crystal, symmetry, theory, Y 4d contribution to N(EF) in states per eV per Y atom, Te 5s contribution to N(EF) in states per eV per Te atom, Te 5p contribution to N(EF) in states per eV per Te atom
Y₄Te₃, I4̄3d, r²SCAN+rVV10, 0.38, 0.005, 0.026